Calculations on alpha-Zr (space group P63/mmc) with PBE yield a ρ_calc of 6.473 g cm⁻³, a lattice parameter a of 3.228 Å and a lattice constant c of 5.186 Å. As measured, Zr (P63/mmc) has a density of 6490 kg/m³ (343 K) and a = 3.231 Å (α, hP2).

With PBEsol, we obtain for Co2 Mg1 O3 (space group #156) a ρ_calc of 4.655 g cm⁻³, a mean nearest-neighbor separation of 1.934 Å, a lattice parameter a of 3.196 Å and an average Co-site bond length (4 nearest neighbors) of 1.938 Å.